With r2SCAN meta-GGA, we obtain for ordered AlAs0.4P0.2Sb0.4 (space group C2, No. 5) (remark: doubtful: it includes the strain energy of another functional's geometry) an alloy formation enthalpy from the C2 parent compounds Al5As3Sb2 and Al5P3Sb2 of 0.649 meV/atom.